r²SCAN+rVV10 run on BrCrSe (Pmmn) finished: EFG Vzz (Br) = -21.3 ×10²¹ V/m², (Vxx − Vyy)/Vzz at the Br site = 0.16, magnitude of CQ(Br) = 159 MHz, maximum bromine nuclear quadrupole resonance (NQR) frequency = 79.8 MHz